First-principles data

optB88-vdW//rev-vdW-DF2 gives the reaction Hf(NH2)Cp2* → HfCp2* + NH2* on Hf/N-terminated HfN(100) (remark: the same calculation in rev-vdW-DF2 missed its lab check) an activation barrier relative to the adsorbed reactant of 1.15 eV. r2SCAN+rVV10//rev-vdW-DF2 predicts that the reaction Al(CH3CH(CH2)CH3)(acac)* → Al(acac)* + CH3CH(CH2)CH3* on Al-terminated NiAl(100) (acac: acetylacetonate) (remark: the same calculation in rev-vdW-DF2 missed its lab check) has an activation barrier relative to the adsorbed reactant of 1.50 eV. RPBE//rev-vdW-DF2 gives the CH3NC(CH3)NCH2* → CH3NC(CH2)NCH2* + H* step on the (001) face of Al/Cu-terminated η2-CuAl, indexed with b < c < a an activation barrier relative to the adsorbed reactant of 1.75 eV and a TS energy vs. gas-phase reactant of -0.69 eV. r2SCAN+rVV10//rev-vdW-DF2 predicts that H2O* dissociating to OH* + H* on Ru(0001) at 3.1 Me-amd/nm² (1.59 nm² cell, Me-amd: N,N'-dimethylacetamidinate) (remark: the same calculation in rev-vdW-DF2 missed its lab check on clean surfaces' barriers) has an activation barrier relative to the adsorbed reactant of 0.47 eV and an activation barrier for the back reaction starting from separately adsorbed products of 1.23 eV. RPBE//rev-vdW-DF2 gives the reaction Ru(tmm)(CO)3* → Ru(tmm)(CO)2* + CO* on Al-terminated RuAl(100) precovered with 3.1 CH3CH(CH2)CH3 per nm² (1.61 nm² cell, tmm: trimethylenemethane) (remark: the reactant is unbound in this method, so this means little) an activation barrier relative to the adsorbed reactant of 0.83 eV. rev-vdW-DF2 gives CCCHC(C)O* → CCCHCC* + O* on θ-CuAl2(101) (Al/Cu-terminated) (remark: this method missed its lab check; the surface itself rearranges; a much lower path may exist) an activation barrier relative to the adsorbed reactant of 1.23 eV. rev-vdW-DF2 predicts that the reaction CH3CH(CH3)OH* → CH3CH(CH3)O* + H* on Si/Ti-terminated C54-TiSi2(131) (axes a < b < c) (remark: this method missed its lab check) has an activation barrier relative to the adsorbed reactant of 0.49 eV and a TS energy vs. gas-phase reactant of -0.99 eV. r2SCAN+rVV10//rev-vdW-DF2 gives the dissociation of adsorbed HCOOH into adsorbed HCOO and H on C6H6-precovered Mo(321) (1.2 C6H6 per nm²) (supercell area of 1.67 nm²) (remark: the same calculation in rev-vdW-DF2 missed its lab check on clean surfaces' barriers) an activation barrier relative to the adsorbed reactant of 0.53 eV and an activation barrier for the back reaction starting from separately adsorbed products of 2.01 eV. rev-vdW-DF2 gives SiH2* → SiH* + H* on Co/Si-terminated CoSi2(110) (remark: this method missed its lab check; the saddle has no imaginary mode on a rigid slab) an activation barrier relative to the adsorbed reactant of 0.02 eV. r2SCAN+rVV10//rev-vdW-DF2 predicts that Rh(CH2CHCH2)(CO)2* → Rh(CH2CHCH2)(CO)* + CO* on Rh(211) precovered with 11.2 H atoms/nm² (supercell area of 1.07 nm²) (remark: the same calculation in rev-vdW-DF2 missed its lab check on clean surfaces' barriers; the slab's lower magnetic state isn't used) has an activation barrier relative to the adsorbed reactant of 0.20 eV and a TS energy vs. gas-phase reactant of -3.75 eV. r2SCAN+rVV10//rev-vdW-DF2 predicts that Al(CH2CHCH2)(C2H5)(ads) → Al(C2H5)(ads) + CH2CHCH2(ads) on Ni2Al3(10-11) with Al termination (remark: the same calculation in rev-vdW-DF2 missed its lab check; the saddle has no imaginary mode on a rigid slab) has an activation barrier relative to the adsorbed reactant of 0.10 eV. r2SCAN+rVV10//rev-vdW-DF2 gives the reaction Ir(CH2CHCHCH2)(Cp)* → Ir(cyclo[CCHCHCHCH])(CH2CHCHCH2)* + H* on Ir(211) precovered with 1.6 (Cp) per nm² (1.82 nm² cell) (remark: the same calculation in rev-vdW-DF2 missed its lab check on clean surfaces' barriers; the barrier may be too high, as the path starts above the reactants' lowest state) an activation barrier relative to the adsorbed reactant of 0.64 eV, a TS energy vs. gas-phase reactant of -3.67 eV and a ΔEa,app (covered − clean), with gas-phase reference states of 1.14 eV. RPBE//rev-vdW-DF2 gives the reaction Al(CH3)3* → Al(CH3)2* + CH3* on Al-terminated Al3Ta(110) precovered with 3.6 N(CH3)2 per nm² (supercell area of 1.4 nm²) (remark: it may split as it lands; the saddle has no imaginary mode on a rigid slab; the layer rearranges into a higher form than its reference, and a lower one may exist; the barrier may be too low, as DFT didn't follow the whole path; the saddle is mainly another motion than the bond's breaking; the reactant is unbound in this method, so this means little) an activation barrier relative to the adsorbed reactant of 1.53 eV. optB88-vdW//rev-vdW-DF2 predicts that the elementary step *CH3C → *CH2C + *H on the Ni/Si-terminated (010) facet of NiSi in the cell setting with b < a < c (remark: the same calculation in rev-vdW-DF2 missed its lab check) has an activation barrier relative to the adsorbed reactant of 0.66 eV. r2SCAN+rVV10//rev-vdW-DF2 gives the reaction PtCl2(CO)2* → PtCl2(CO)* + CO* on Si-terminated PtSi(011) (axes b < a < c) precovered with 15.8 Si per nm² (supercell area of 1.58 nm²) (remark: the same calculation in rev-vdW-DF2 missed its lab check on clean surfaces' barriers; the surface itself rearranges; an adsorbed state may be short-lived; the search may have missed a lower arrangement of the layer; only an estimate, as no saddle converged) an activation barrier relative to the adsorbed reactant of 0.39 eV. rev-vdW-DF2 gives the reaction Ta(NH2)Cp(CO)3* → TaCp(CO)3* + NH2* on N-terminated ε-TaN(10-11) (remark: this method missed its lab check) an activation barrier relative to the adsorbed reactant of 0.00 eV. RPBE//rev-vdW-DF2 predicts that the reaction Mo((CH3)3CN)2(N(CH3)2)2* → Mo((CH3)3CN)2(N(CH3)2)* + N(CH3)2* on Si-terminated tetragonal MoSi2(112) precovered with 4.8 Cl per nm² (1.65 nm² cell) (remark: the surface itself rearranges; the layer rearranges into a higher form than its reference, and a lower one may exist; the reactant is unbound in this method, so this means little) has an activation barrier relative to the adsorbed reactant of 1.59 eV. rev-vdW-DF2 gives hydrogen transfer from adsorbed CCHCHCHC to the Si-terminated TiSi(210) surface (b < c < a setting) to form adsorbed CCHCCHC (remark: this method missed its lab check) an activation barrier relative to the adsorbed reactant of 1.14 eV. rev-vdW-DF2 predicts that SiHCl3* dissociation to SiCl3* + H* over Si-precovered, Si-terminated Mo3Si(110) (8.9 adatoms/nm²) (supercell area of 1.35 nm²) (remark: this method missed its lab check on clean surfaces' barriers) has an activation barrier relative to the adsorbed reactant of 0.40 eV and a TS energy vs. gas-phase reactant of -0.07 eV. r2SCAN+rVV10//rev-vdW-DF2 predicts that the formation of CoH(PF3)3* and PF3* from CoH(PF3)4* on the Co/Si-terminated (100) facet of CoSi already carrying 15.4 Si adatoms per nm² (supercell area of 1.56 nm²) (remark: the same calculation in rev-vdW-DF2 missed its lab check on clean surfaces' barriers; the layer is metastable; a lower path, on which other bonds change too, may exist; the slab's lower magnetic state isn't used) has an activation barrier relative to the adsorbed reactant of 1.76 eV, an activation barrier for the back reaction starting from separately adsorbed products of 2.19 eV and a TS energy vs. gas-phase reactant of 1.05 eV.